We ran r2SCAN meta-GGA on the C_{O} defect in low quartz (silica) (defect charge of -2) and found that its Bader charge on a single O atom at 3.3 Å from the defect centre, the lower of 2 distinct values there is -1.63 e, its Bader charge of one O atom 3.3 Å from the defect center (higher value of the 2 types at that distance) is -1.54 e, its Bader charge of one O atom 3.7 Å from the defect center is -1.63 e, its Bader charge of one O atom 3.9 Å from the defect center is -1.63 e, its Bader charge of one O atom 4.3 Å from the defect center is -1.62 e and its Bader charge of one O atom 4.4 Å from the defect center is -1.62 e.